| Compound | System | Theory | Remark | Result |
|---|---|---|---|---|
| α-cristobalite SiO2(101) with 4.9 single silanols per nm² | etch step (*NH)3SiF + H(g) → (*NH)2SiF• + *NH2 (H• breaking the Si-N back bond, from the N side; NH in place of three of the site's O neighbours), 1.63 nm² cell | HSE06-D3(BJ)//r2SCAN+rVV10 with a ωB97M-V cluster correction | r2SCAN+rVV10 missed its lab check on barriers; semilocal DFT tends to lower or remove radicals' barriers; the saddle covers only part of the step | activation barrier relative to the adsorbed state 1.08 eV; saddle-point energy relative to the separated reactants 1.17 eV; reverse barrier height referenced to an intermediate 0.76 eV; largest cumulative energy rise between any state and a later one on the reaction pathway 1.17 eV |
| amorphous Al2O3 with 7.2 OH per 100 Å² of surface | reaction Hf(NEtMe)4 → Hf(NEtMe)3* + NEtMe* (Hf(NEtMe)4 = tetrakis(ethylmethylamido)hafnium), cell footprint 2.22 nm² | HSE06-D3(BJ)//r2SCAN+rVV10 | r2SCAN+rVV10 missed its lab check on barriers; includes a surface proton's move; one patch of a glass that a learned potential made; the slab has a lower form | activation energy from the adsorbed state 0.99 eV |
| MgO(100) (clean surface) | etch step SF4(g) → F (on 1 Mg) + SF3 (on 2 Mg and 1 O) (SF4 breaking its S-F bond), computational cell spanning 1.41 nm² in the surface plane | RPBE//r2SCAN+rVV10 | not checked against measurements; a barrierless path may exist; the path starts from an adduct; the saddle covers only a later part of the step | activation barrier relative to the adsorbed reactants 0.54 eV; saddle-point energy relative to the separated-reactant asymptote 0.17 eV |
| amorphous HfO2 with 6.7 OH per 100 Å² of surface | reaction OH* + triazole → C2H2N3* + H2O (triazole = 1,2,4-triazole), cell footprint 1.19 nm² | r2SCAN+rVV10 | this method missed its lab check on barriers; a lower path may exist; one patch of a glass that a learned potential made | activation energy from the adsorbed state 0.68 eV; ΔE‡ relative to the separated reactants -0.83 eV |
| Si3N4 glass | reaction Si-N + NH3 → Si-NH2 + H-N of one molecule with one Si-N bond, for one 1.8 Å Si–N bond chosen for its low-energy transition state, attacked Si coordinated by 4 N, leaving N by 3 Si, Si–N–Si angles 114° and 115° to that bond | r2SCAN+rVV10 | barely checked against measurements; a learned potential made the glass; other bonds change too; probably about 0.2 eV too low, to judge by coupled cluster on molecules; includes the molecule's move from another atom, where it may react more easily; the attacked bond doesn't fully break | energy barrier relative to the most stable pre-reaction complex at the bond 1.65 eV |
| otherwise H-covered Si(110) | reaction SiHCl3(g) → SiHCl2* + Cl* (dissociative adsorption; SiHCl2 goes to the Ge atom and Cl to the Si atom) at two bonded surface atoms (bare Si and bare Ge), 1.25 nm² cell | rev-vdW-DF2//r2SCAN+rVV10 | r2SCAN+rVV10 missed its lab check on barriers | activation barrier relative to the adsorbed state 0.32 eV; ΔE_TS with reactants at infinite separation as reference -0.04 eV; reverse activation barrier E_a(rev) 1.84 eV; max(E_j − E_i) over all states i and later states j of the reaction path 0.32 eV |
| H-terminated Si(001)-(2×1) except at the reaction site | reaction Ge2H6(g) → GeH3* + GeH3* (dissociative adsorption; GeH3 goes to the Si atom and GeH3 to the C atom) at the two atoms of one dimer (bare Si and bare C), cell cross-section 2.36 nm² parallel to the surface | HSE06-D3(BJ)//r2SCAN+rVV10 | r2SCAN+rVV10 missed its lab check on barriers | activation barrier relative to the adsorbed state 0.51 eV; ΔE_TS with reactants at infinite separation as reference -0.09 eV; max(E_j − E_i) over all states i and later states j of the reaction path 0.51 eV |
| otherwise H-covered Si0.75Ge0.25(001)-2×1, strained to the lattice of Si (−1.0%) | reaction SiH2Cl2(g) → SiH2Cl* + Cl* (dissociative adsorption) at the two atoms of one dimer (bare Ge and bare Ge), 2.36 nm² cell | HSE06-D3(BJ)//r2SCAN+rVV10 | r2SCAN+rVV10 missed its lab check on barriers; one random arrangement of the alloy | activation barrier relative to the adsorbed state 0.33 eV; ΔE_TS with reactants at infinite separation as reference -0.20 eV; reverse activation barrier E_a(rev) 1.63 eV; max(E_j − E_i) over all states i and later states j of the reaction path 0.33 eV |
| bare Cu(111) | reaction MeSO3H → CH3O3S* + H* (by C-H scission; MeSO3H = methanesulfonic acid), 0.88 nm² cell | RPBE//r2SCAN+rVV10 | r2SCAN+rVV10 missed its lab check on barriers | activation energy from the adsorbed state 1.85 eV; ΔE‡ relative to the separated reactants 2.08 eV |
| clean Si(001)-(2×1) surface | reaction GaCl3(g) → GaCl2* + Cl* (dissociative adsorption; the two halves go to the two atoms of one dimer) at whichever two nearby dimer atoms give the lowest path (bare Si and bare Si), cell cross-section 2.36 nm² parallel to the surface | r2SCAN+rVV10 | this method missed its lab check on barriers; a lower path may exist; no saddle was found | barrier height with respect to the start of the path 0.00 eV |
| W(110) bearing 3.5 terrace O per nm² | etch step *WO2 + *O → WO3(g) (the W is an adatom, and takes O from the terrace), simulation cell with a 1.13 nm² cross-section parallel to the surface | RPBE//r2SCAN+rVV10 | not checked against measurements | E_act 0.75 eV; E_a,rev (from the adsorbed products) 0.13 eV; overall barrier height with desorption, max(E_j − E_i) for state j after state i 4.85 eV |
| AlN(0001), with NH2 on three in four of the top Al atoms and NH3 on the rest | reaction N-H* + SiMe3(NMe2) → N-SiMe3* + HNMe2 (SiMe3(NMe2) = (dimethylamino)trimethylsilane), 1.00 nm² cell | r2SCAN+rVV10 | this method missed its lab check on barriers; a lower path may exist; the polar slab has an unscreened field | activation energy from the adsorbed state 2.66 eV; ΔE‡ relative to the separated reactants 2.04 eV |
| Mo(110) bearing 8.0 terrace O per nm² | etch step *MoO2 + *O → MoO3(g) (the Mo is an adatom, and takes O from the terrace), simulation cell with a 1.12 nm² cross-section parallel to the surface | r2SCAN+rVV10 | not checked against measurements; a higher saddle may lie on the way; the saddle may be that of another motion | E_act 0.60 eV; E_a,rev (from the adsorbed products) 0.26 eV; overall barrier height with desorption, max(E_j − E_i) for state j after state i 5.64 eV |
| H-terminated Ge(100)-(2×1), one H per surface dimer atom | reaction Ge-H* + BCl3 → Ge-BCl2* + HCl, cell footprint 1.28 nm² | optB88-vdW//r2SCAN+rVV10 | r2SCAN+rVV10 missed its lab check on barriers | activation energy from the adsorbed state 1.34 eV; ΔE‡ relative to the separated reactants 0.95 eV |
| amorphous TiO2 with 4.1 OH per 100 Å² of surface | reaction C5H13O3Si* + H2 → C5H14O3Si + H* at a full inhibitor layer of trimethoxy(propyl)silane (bound by Si(nPr)(OMe)3 + H* → SiC5H13O2* + CH4O; 2.0 per nm²), cell footprint 1.46 nm² | r2SCAN+rVV10 | this method missed its lab check on layers' densities and losses; one patch of a glass that a learned potential made | activation energy from the adsorbed state 1.90 eV; ΔE‡ relative to the separated reactants 1.79 eV; ΔE_rxn (separated reactants → adsorbed products) 1.61 eV; ΔE, separated reactants → separated products 2.79 eV; reaction energy for desorption of the gaseous product 1.18 eV |
| native oxide of molybdenum, modeled as amorphous MoO3 with 4.1 OH per nm² | reaction Ru(tmm)(CO)3 → Ru(tmm)(CO)2* + CO (Ru(tmm)(CO)3 = tricarbonyl(trimethylenemethane)ruthenium) at a full inhibitor layer of acetic acid (bound by AcOH + OH* → C2H3O2* + H2O; 4.1 per nm²), cell footprint 1.46 nm² | HSE06-D3(BJ)//r2SCAN+rVV10 | not checked against measurements; a structure isn't fully relaxed; from a constrained structure, not a true saddle; one patch of a glass that a learned potential made; the reference layer relaxed to a lower form | activation energy from the adsorbed state 1.71 eV |
| GaAs(110), with one OH on each top Ga and one H on each top As | etch step *Ga + *OH + HF(g) + H2O(g) → *Ga-F + H2O(g) + H2O(g) (HF turning OH into H2O, with H2O as the proton's relay), 1.35 nm² cell | HSE06-D3(BJ)//r2SCAN+rVV10 | not checked against measurements; the surface is metastable, as it has a lower form | activation barrier relative to the adsorbed state 0.23 eV; saddle-point energy relative to the separated reactants -1.08 eV; E_a,rev (from the adsorbed products) 0.28 eV |
| clean Ge(001)-(2×1) apart from the reaction site | reaction GeH3* → GeH2* + H* (decomposition of an adsorbed fragment; the group's H moves to a surface Ge atom that is three or more bonds from its site, and its Ge atom bonds to a surface Ge atom that is two bonds from its site) at the two atoms of one dimer (Ge-GeH3 and Sn-H), cell cross-section 2.56 nm² parallel to the surface | RPBE//r2SCAN+rVV10 | r2SCAN+rVV10 missed its lab check on barriers; a lower path may exist; the saddle covers only part of the step | E_act 1.26 eV |
| amorphous Na2Si2O5 | reaction Si-O + H2O → Si-OH + H-O of one molecule with one Si-O bond, at one 1.57 Å bond picked for a low transition state, with the attacked Si bonded to 4 O, and the leaving O to 1 Si and 3 Na at angles of 92°, 100° and 147° to the bond | r2SCAN on r2SCAN+rVV10 geometries | barely checked against measurements; a learned potential made the glass; other bonds change too; probably about 0.2 eV too low, to judge by coupled cluster on molecules; the search is unsure in glasses with a metal; includes the molecule's move from another atom, where it may react more easily; the attacked bond doesn't fully break | energy barrier relative to the most stable pre-reaction complex at the bond 0.71 eV |
| pristine (100) surface of TiN | reaction HBpin → C6H12BO2* + H* (by C-H scission, with the H going to the surface's N; HBpin = pinacolborane), cell footprint 1.16 nm² | rev-vdW-DF2//r2SCAN+rVV10 | r2SCAN+rVV10 missed its lab check on barriers | activation energy from the adsorbed state 1.39 eV; ΔE‡ relative to the separated reactants -0.06 eV |
| amorphous WO3 with 4.1 OH per nm² (a model of tungsten's native oxide) | reaction RuCpEt(CO)2 → Ru(C5H5)(CO)2* + Et* (RuCpEt(CO)2 = dicarbonyl(cyclopentadienyl)(ethyl)ruthenium), 1.46 nm² cell | optB88-vdW//r2SCAN+rVV10 | r2SCAN+rVV10 missed its lab check on barriers; from a constrained structure, not a true saddle; one patch of a glass that a learned potential made | activation energy from the adsorbed state 0.81 eV; ΔE‡ relative to the separated reactants -0.12 eV |
| otherwise H-terminated GaN(0001)-(2×2) with N adatoms | reaction NH2* + H* → NH3(g) (recombinative desorption) at an adatom and the nearest rest atom (N-H and Ga-NH2), cell cross-section 1.05 nm² parallel to the surface | r2SCAN+rVV10 | this method missed its lab check on barriers | E_act 1.86 eV; activation energy of the reverse reaction starting from the adsorbed products 0.23 eV; overall kinetic barrier for reaction and desorption (largest cumulative climb between any state and a later one) 3.22 eV |
| hydroxylated hexagonal La2O3(0001), with 10.0 OH per nm² | reaction O-H* + O-Hf(NMe2)3* → (O)2Hf(NMe2)2* + HNMe2 (later ligand exchange; following O-H* + Hf(NMe2)4 → O-Hf(NMe2)3* + HNMe2; the grafted Hf is bonded to one O and two OH of the surface), 1.20 nm² cell | r2SCAN+rVV10 | this method missed its lab check on barriers | E_act 0.27 eV; activation energy of the reverse reaction starting from the adsorbed products 0.74 eV; overall kinetic barrier for reaction and desorption (largest cumulative climb between any state and a later one) 0.73 eV |
| bare Ru(0001) slab | reaction iPrOH → C3H7O* + H* (by C-H scission; iPrOH = isopropanol), cell footprint 1.01 nm² | rev-vdW-DF2//r2SCAN+rVV10 | r2SCAN+rVV10 missed its lab check on barriers | activation energy from the adsorbed state 0.63 eV; ΔE‡ relative to the separated reactants -0.27 eV |
| a-SiCN:H with 39 at.% H (modeled as Si36N22C28H54) | reaction Si-C + H2S → Si-SH + H-C of one molecule with one Si-C bond, bond with the minimum transition-state energy among those sampled | rev-vdW-DF2 on r2SCAN+rVV10 geometries | barely checked against measurements; the glass is a bond-switching model; probably about 0.2 eV too low, to judge by coupled cluster on molecules; a higher saddle may lie on the way | energy barrier relative to the most stable pre-reaction complex at the bond 1.09 eV |
| hydroxylated monoclinic ZrO2(-111), with 4.5 bridging OH per nm² | reaction (O)2Zr(NMe2)2* + H2O → (O)2Zr(NMe2)(OH)* + HNMe2 (co-reactant's ligand exchange; following O-H* + Zr(NMe2)4 → O-Zr(NMe2)3* + HNMe2 and then O-H* + O-Zr(NMe2)3* → (O)2Zr(NMe2)2* + HNMe2; the grafted Zr is bonded to four O of the surface), 1.33 nm² cell | HSE06-D3(BJ)//r2SCAN+rVV10 | r2SCAN+rVV10 missed its lab check on barriers; a higher saddle may lie on the way; the saddle covers only a later part of the step | barrier height with respect to the start of the path 0.25 eV; ΔE_TS with reactants at infinite separation as reference -1.25 eV; E_b,rev from an intermediate state 0.31 eV; overall kinetic barrier for reaction and desorption (largest cumulative climb between any state and a later one) 1.65 eV |
| clean Ge(001)-2×1 | reaction 2 P (top layer) → P2(g) + a dimer vacancy (desorption of a group V dimer) at the two atoms of one dimer (bare P and bare P), 2.56 nm² cell | RPBE//r2SCAN+rVV10 | not checked against measurements; no saddle was found | E_act 2.71 eV |
| H-terminated Si(001)-(2×1) except at the reaction site | reaction Si2H6(g) → SiH3* + SiH3* (dissociative adsorption; SiH3 goes to the P atom and SiH3 to the Si atom) at the two atoms of one dimer (bare Si and bare P), cell cross-section 2.36 nm² parallel to the surface | HSE06-D3(BJ)//r2SCAN+rVV10 with a CCSD(T) cluster correction | r2SCAN+rVV10 missed its lab check on barriers | activation barrier relative to the adsorbed state 0.73 eV; ΔE_TS with reactants at infinite separation as reference 0.20 eV; max(E_j − E_i) over all states i and later states j of the reaction path 0.73 eV |
| amorphous Ta2O5 with 4.7 OH per 100 Å² of surface | reaction AcOH* → AcOH at a full inhibitor layer of acetic acid (bound by AcOH + OH* → C2H3O2* + H2O; 3.9 per nm²), cell footprint 1.27 nm² | ωB97M-V//r2SCAN+rVV10 | r2SCAN+rVV10 missed its lab check on layers' densities and losses; an unconfirmed saddle; one patch of a glass that a learned potential made; the saddle may be that of another motion; the slab has a lower form | ΔE‡ 1.01 eV |